DFT results

[r2SCAN+rVV10] Mo single atom + V_Se(top) + V_Se(bottom), nearest pair, in free-standing 1T-HfSe2 monolayer (remark: this method missed its lab check; the empty opening is metastable): energy at the most stable site relative to bulk Mo = 2.12 eV, most favourable site energy, adatom on the perfect sheet taken as zero = -1.14 eV